Computed values

At the PET-OMat-S (machine-learned potential) level, InBN2 in P3m1 shows a lowest Γ-point phonon frequency excluding acoustic modes (imaginary reported as negative) of 166.6 cm-1.
At the PBE+D3(BJ) level, ordered ZrBr1.5Cl2.5 in P1 (under biaxial strain of +1% in the (001) plane) shows a cell volume per atom of 29.9 Å³/atom.